Simulation summary

SCAN run on Ti4VC4 [I4/m] finished: DOS near E_F (about ±0.2 eV) = 0.555 states/eV per atom
DFT (LDA) run on CaZn₄ [I4/mmm] finished: V/N = 17 A^3/atom
r²SCAN+D3(BJ)+SOC run on Hf2Ir [I4/mmm] finished: V/N = 18 A^3/atom
hybrid DFT (HSE06) run on AgGaCl3Br [P1] finished: unit-cell edge length c = 6.735 Å, density = 2.995 g/cc, mean nearest-neighbor separation = 2.292 Å, min. Cl–1NN distance = 2.192 Å, d_max from Cl to its first coordination shell = 2.196 Å